First-principles data

Compound & Symmetry & System & Functional & Remark & Formation energy E_f [eV] \\
\hline
β-NaS & - & S_Na× (site 2 of 2), 32-atom cell, Na-rich & DFT (PBE) & doubtful: it includes the strain energy of another functional's geometry & 4.81 \\
tetragonal LaRu₂Si₂ & I4/mmm & Si_Ru×, 25-atom cell, from the pure elements & DFT (PBEsol) & - & 1.67 \\
cubic AsIn₄Sb₃ & P4̄3m & Va_As×, 32-atom cell, from the pure elements & DFT (r2SCAN) & doubtful: it includes the strain energy of another functional's geometry & 2.82 \\
trigonal MoN & P31c & Va_N× (site 2 of 2), 48-atom cell, N-rich & DFT (r2SCAN) & - & 2.29 \\
orthorhombic GeO₈Si₂Sn & Immm & Va_O× (next to 1 Ge, 1 Si and 1 Sn), 36-atom cell, from the pure elements & DFT (r2SCAN) & - & 4.48 \\
trigonal AlGaN₂ & P3m1 & Va_Ga× (site 3 of 3), 48-atom cell, from the pure elements & DFT (PBE) & - & 6.87 \\
rhombohedral AlBP₂ & R3m & Va_Al×, 28-atom cell, from the pure elements & MACE-MPA-0 (machine-learned potential) & - & 1.17 \\
cubic Ag₆Cl₈Mg & Fm3̄m & Va_Ag×, 30-atom cell, from the pure elements & DFT (PBEsol) & - & 0.15 \\
Al₂SeTe & - & Se_Te× in a sheet, 36-atom cell, from the pure elements & MACE-MPA-0+D3(BJ) (machine-learned potential) & - & -0.93 \\
trigonal As₂CdSrZn & P3m1 & Zn_As× (next to 3 Cd and 1 Zn), 45-atom cell, from the pure elements & SevenNet-l3i5 (machine-learned potential) & - & 1.64 \\
trigonal AlAs₆Ga₅ & P3m1 & Va_Ga× (site 2 of 5), 36-atom cell, from the pure elements & DFT (r2SCAN) & - & 3.79 \\
trigonal Mo₂SSe₂Te & P3m1 & Mo_Se× (site 1 of 2), 24-atom cell, from the pure elements & DFT (r2SCAN) & doubtful: it includes the strain energy of another functional's geometry & 4.81 \\
α-cristobalite O₂Si & - & Heᵢ×, 24-atom cell, Si-rich & DFT (r2SCAN) & - & 0.25 \\
cubic Co₇Ge₆Hf₄ & Im3̄m & Va_Co× (4-fold site), 34-atom cell, from the pure elements & DFT (PBE) & doubtful: it includes the strain energy of another functional's geometry & 1.40 \\
orthorhombic Mo₂ReS₈V & Pmm2 & Mo_S× (next to 2 Mo and 1 Re), 24-atom cell, from the pure elements & rev-vdW-DF2 & - & 2.76 \\
rock salt MgSe & Fm3̄m & Oᵢ×, 32-atom cell, Se-rich & SevenNet-l3i5 (machine-learned potential) & - & -0.66 \\
rhombohedral AsBGaSb & R3m & Sb_Ga×, 28-atom cell, from the pure elements & MACE-MPA-0 (machine-learned potential) & - & 1.23 \\
BaTiO3 & Amm2 & neutral Ti vacancy, under +2.4% of biaxial strain in the (001) plane, 30-atom cell, from the pure elements & MACE-MPA-0 (machine-learned potential) & - & 13.47 \\
monoclinic GeO₈Si₃ & C2 & Va_O× (site 4 of 4), 24-atom cell, from the pure elements & PBE+D3 & doubtful: it includes the strain energy of another functional's geometry & 4.98 \\
FeB-type SiTi & - & Va_Si×, 32-atom cell, Ti-rich & DFT (PBEsol) & - & 1.32 \\
hexagonal MoSSe & P6̄m2 & Liᵢ×, 36-atom cell, from the pure elements & DFT (PBE) & doubtful: it includes the strain energy of another functional's geometry & -0.75 \\
chalcopyrite CdSnAs2 & I-42d & neutral Cd vacancy, 32-atom cell, from the pure elements & PET-MAD-S 1.6 (machine-learned potential) & - & 2.22 \\
Zn6S2Se3Te & Pm & neutral Se interstitial, 24-atom cell, from the pure elements & DFT (PBEsol) & - & 2.30 \\
orthorhombic AgHf₂LaO₆ & Pmn2₁ & Oᵢ×, 40-atom cell, from the pure elements & DFT (PBE) & - & 1.02 \\